Simulation summary

Within PBE0-D3(BJ) on r²SCAN+rVV10 geometries, one CH4 molecule in amorphous SiO2 network (site of lowest insertion energy in one supercell, nearest atom of the unperturbed glass 3.01 Å from its center, tightest contact H–O 2.68 Å) (remark: not checked against measurements; a learned potential made the glass) is found to have a gas insertion energy E_ins (w.r.t. the free gas, negative for binding) of -0.28 eV.

One Cl2 molecule in porous organosilicate glass (SiCOH) with two methyl groups to three Si (modelled as Si27C18O45H54) (at one cell's lowest site, centred 2.83 Å from the nearest atom of the undisturbed glass, closest contact Cl to O 2.86 Å) was studied in r²SCAN on r²SCAN+rVV10 geometries (remark: not checked against measurements; the glass is a bond-switching model; for the intact gas, which may also react with the glass), where its gas insertion energy E_ins (w.r.t. the free gas, negative for binding) equals -0.19 eV.

Fluorine at an interstitial site in titanium disilicide (space group Fddd, No. 70) (F at its most stable position, relative to F2 gas) was studied in r²SCAN+rVV10 on rescaled r²SCAN geometries (remark: not checked against measurements), where its heat of solution without zero-point correction equals -0.22 eV and its energy of dissolution (r2SCAN ZPVE included) equals -0.20 eV.

Within RPBE on r²SCAN geometries, amorphous Ni60Nb40 with one added Rh atom (relaxed from the largest voids, site-averaged) (remark: not checked against measurements; a learned potential made the glass) is found to have a solution energy referenced to bulk Rh of -0.21 eV.

Substitutional nickel on the nitrogen site in hafnium(III) nitride (space group Fm-3m, No. 225) (rich limits from the elemental reference phases or the onset of spontaneous vacancy formation, neglecting secondary compound phases) was studied in optB86b-vdW on r²SCAN geometries (remark: not checked against measurements), where its Ni impurity formation energy in the Hf-rich limit, referenced to bulk Ni equals 1.43 eV and its Ni impurity formation energy in the N-rich limit, referenced to bulk Ni equals 3.09 eV.

amorphous InGaZnO4 with one added Rh atom (in charge state +3, EF = (E_VBM + E_CBM)/2, averaged over the most favourable site per cell) was studied in r²SCAN (remark: not checked against measurements; a learned potential made the glass), where its solution energy referenced to bulk Rh equals -0.37 eV and its solution energy relative to an isolated Rh atom equals -5.77 eV.

Within RPBE on rescaled r²SCAN geometries, one F atom captured by the Zr monovacancy in zirconium(III) nitride (space group Fm-3m, No. 225) (F adjacent to 3 Zr and 4 N, including the cost of creating the Zr vacancy, relative to gas-phase F2 and pure zirconium) (remark: not checked against measurements) is found to have a heat of solution without zero-point correction of 1.37 eV and an energy of dissolution (r2SCAN ZPVE included) of 1.42 eV.

Within optB86b-vdW on r²SCAN geometries, substitutional aluminum on the oxygen site in iridium(IV) oxide (space group P4_2/mnm, No. 136) (remark: not checked against measurements) is found to have an Al impurity formation energy, referenced to bulk Al and O2 of 2.35 eV.